## KCuTi2Se4 (R-3m)
r2SCAN+rVV10 results
theoretical density: 5.20 g/cm^3
formation energy with respect to competing phases: 105 meV/atom
cohesive energy: 4.35 eV/atom
DOS at the Fermi level: 0.27 per eV per atom

## Lu2Mn2O5 (Cmcm)
r2SCAN+U results
total magnetic moment per atom: 0.0 μ_B/atom

## Hf3Ti3Sb2As (P-62m)
r2SCAN meta-GGA results
remark: the magnetic order is undecided
total magnetic moment per atom: 0.1 μ_B/atom

## Tl2SiS3 (P-1)
DFT (PBE) results
total magnetic moment per atom: 0.0 μ_B/atom

## LaPt2Al3 (Cmcm)
r2SCAN meta-GGA results
theoretical density: 8.82 g/cm^3
formation energy with respect to competing phases: 99 meV/atom
cohesive energy: 5.37 eV/atom
DOS at the Fermi level: 0.40 per eV per atom

## Ba2SrTeO6 (R-3)
HSEsol results
mean atomic volume: 15 Å3/atom

## ordered CaMg0.5Cd0.5S2 (R-3m)
r2SCAN+rVV10 results
theoretical density: 3.45 g/cm^3
formation energy with respect to competing phases: 37 meV/atom
cohesive energy: 4.31 eV/atom

## w-BN (P63mc)
HSE06 hybrid DFT results
calculated bandgap energy: 6.5 eV
experiment: BN (hexagonal, P63/mmc): band gap = 6.4 eV (approximate)

## inverse spinel NiCo2O4 (Imma)
r2SCAN meta-GGA results
mean atomic volume: 9 Å3/atom

## CsLu2BiO6 (C2/m)
r2SCAN meta-GGA results
theoretical density: 6.19 g/cm^3
formation energy with respect to competing phases: 87 meV/atom
cohesive energy: 5.33 eV/atom

## Cs2Ni3Se4 (Fmmm)
DFT (PBE) results
mean atomic volume: 29 Å3/atom

## LiCuO2 (P3m1)
r2SCAN meta-GGA results
mean atomic volume: 9 Å3/atom